Computed values

## HfRu2As2 (I4/mmm)
DFT-PBEsol results
remark: without LO-TO splitting
highest optical phonon frequency at Γ: 354 cm^-1

## tetragonal ZrZnBi (I4/mmm)
PET-OMat-S (machine-learned potential) results
remark: without LO-TO splitting
highest optical phonon frequency at Γ: 217 cm^-1